First-principles data

an independent-particle absorption spectrum (r2SCAN, shifted to HSE06's gap) predicts that tetragonal Ga2Ba3O6 (I4/mmm) (gap: HSE06, wavelength: 589, thickness: 500) has a calculated height of the onset of absorption above the band gap of 0.53 eV, a refractive index at 589 nm of 2.04 and a birefringence at 589 nm of 0.079.
G0W0 with spin-orbit coupling gives hexagonal Bi2Si3O9 (P6_3/m) a calculated band gap of 5.8 eV.
DFT (r2SCAN) gives tetragonal AlSr2O3F (P4/nmm) a density of 4.88 g/cm³, an energy above competing phases of 17 meV/atom and a cohesive energy of 5.80 eV/atom.
HSE06+D3 gives pyroxene-type GaBiO3 a net magnetic moment of 0.0 μB per atom.